DFT results

Task: estimate the rVV10 result for a N-on-Se substitution (site 3 of 6) in Mo1 Nb1 Se6 W1 (Cm) (1-in-18 replacement).
Answer: D(E) averaged from about 0.4 eV below to about 0.4 eV above E_F 0.452 states/eV per atom

Task: estimate the r²SCAN+D3(BJ) result for a Pt-on-Ta substitution (site 1 of 2) in 6R-TaSe2 (1-in-8 replacement).
Answer: a 3.477 angstrom, c lattice constant 37.69 angstrom, average bond length at the dopant site (6 nearest neighbors) 2.580 angstrom and change in average atomic volume 0.113 %